Calculated properties

According to TASK, the F_N defect near the interface of Si3N4 with the polar faces of GaN (6.1 Å deep in GaN, interface 1, Ga-face (0001) GaN/Si3N4) (remark: one site in one model; shallow levels aren't counted) has a stable charge with the Fermi level at the VBM of GaN of 2 e and a stable charge with the Fermi level at the CBM of GaN of 0.00 e.